First-principles data

## an N vacancy near the interface of SiO2 on Si3N4, 1.8 Å into the amorphous Si3N4 from interface 1
DFT-r2SCAN results
remark: one site in one model; a metastable level in HSE06; the defect moves or rebonds away from this site; the same calculation in HSE06 missed its lab check
defect level (+1/0) above E<sub>V</sub> of a-Si<sub>3</sub>N<sub>4</sub>: 1.76 eV
defect level (0/-1) above E<sub>V</sub> of a-Si<sub>3</sub>N<sub>4</sub>: 1.73 eV